KP₇ (space group P2₁/m, No. 11) / r²SCAN+rVV10 / theoretical density 2.04 g/cm3 / decomposition energy ΔEd (compound minus competing phases) 35 meV atom⁻¹ / cohesive energy (E_coh) 3.42 eV per atom
ZrNi₂Ir (space group P4/mmm, No. 123) / r2SCAN / formation energy from the elements -0.6 eV per atom
Cs₃Nb(O₂)₄ (space group I-42m, No. 121) / r2SCAN / maximum electromechanical coupling coefficient k_t² 0.6 % / maximum longitudinal piezoelectric strain coefficient 7.4 pC/N / highest longitudinal piezoelectric stress constant 0.13 C/m2 / maximum effective transverse piezoelectric coefficient e31,f 0.29 C/m2 / maximum longitudinal piezoelectric voltage coefficient 100.2 mV m/N / maximum energy harvesting figure of merit e31,f²/ε 1.0 GPa
ThIrP (space group P3m1, No. 156) / PBEsol / magnetization M 0.0 μB per atom
PdSiS (space group Pca21) / r²SCAN, of the electrons alone, at long wavelengths / index of refraction (n) 4.174 / Δn 0.204
K₂MnSbCl (space group P4/nmm, No. 129) / r²SCAN+rVV10 / electron effective mass m* 0.63 m_0
K₄ZnPF₃ (space group P6₃/mmc, No. 194) / r²SCAN+rVV10 / magnetization M 0.0 μB per atom
Rb6ZnTe4 (space group P63mc) / r²SCAN+rVV10, for one domain at 0 K / abs(d33) 53.2 pC/N
wurtzite manganese(II) oxide (space group P6₃mc, No. 186) / r2SCAN / formation energy from the elements -1.9 eV per atom [expt.: MnO (cubic, Fm-3m): formation enthalpy = -385 kJ/mol (298 K)]
Bi2O2Te (space group I4/mmm) / HSE06 / computed minimum direct band gap 1.72 eV
PbZr₃Se₄ (space group P-6m2, No. 187) / PBEsol / theoretical density 7.32 g/cm3 / density of states at the Fermi energy 0.79 per eV per atom
Y₂Rh₃PdPb₂ (space group P-4m2, No. 115) / r2SCAN / magnetization M 0.1 μB per atom